DFT results

RuCl4···SiH3N(CH3)2 reactant complex on the gas-phase ligand-exchange pathway to Ru(N(CH3)2)Cl3 + SiH3Cl, singlet by ωB97M-V//ωB97X-D3(BJ) (remark: not checked against measurements; a ground state's spin is unsure) -> ΔH_298 with respect to the isolated reactants -84.4 kJ/mol